First-principles data

WTiCSi in No. 160, on the lattice of ZrWCSi by r2SCAN -> mean distance to the closest neighbouring atom 2.302 Å, ⟨d⟩ from the Ti site to its 3 NNs 2.179 Å
HgMg2S2Te in No. 119 by PET-OMat-S (machine-learned potential) -> Voigt–Reuss–Hill shear modulus 15.28 GPa, modulus of elasticity (Hill average) 41.23 GPa, elastic stiffness coefficient c11 74.92 GPa, elastic stiffness coefficient c12 26.28 GPa, elastic stiffness coefficient c13 38.00 GPa, elastic stiffness coefficient c33 56.18 GPa
Ca4Ni4Al in C2/m, +1.5% biaxial strain in the (010) plane by HISS -> mean atomic volume 21.1 A^3/atom
Hg3CdBe3S7 in No. 160, -1% uniaxial strain along [0001] by PBEsol -> electron effective mass 0.10 m_0
Fe2CaB2 in No. 139 by HISS -> calculated E_gap 0.00 eV
neptunium trihydride in No. 164, +1.2% biaxial strain in the (0001) plane by HSE06 -> near-Fermi-level density of states (DOS, window half-width ≈ 0.4 eV) 0.203 states/eV per atom
scheelite-type zirconium orthogermanate, -1% biaxial strain in the (001) plane by r2SCAN (remark: doubtful) -> orientationally averaged effective hole mass (harmonic average) 1.502 m_0
Cs2HfF4I2 in I4/mmm by LDA -> mean atomic volume 29.9 A^3/atom